compound; space group; system; functional; remark; result
HfPd2In; P4/mmm; +1.5% uniaxial strain along [100]; LDA; -; cell volume per atom 17.3 Å³ per atom
Sc3Au2In; P4/mmm, #123; -; GGA-PBEsol; -; cell volume per atom 19.8 Å³ per atom
Zr4PdPt3Ge4; Pm, #6; -; SCAN; doubtful: the average over energy may be far from the value at the Fermi level itself, and can even change the other way; DOS near EF (about ±0.4 eV) 0.247 states/eV per atom
InGa3N3Sb; Cm; +2.4% biaxial strain in the (001) plane; r²SCAN; -; average of the two in-plane principal stresses (tension taken as positive) 1.911 GPa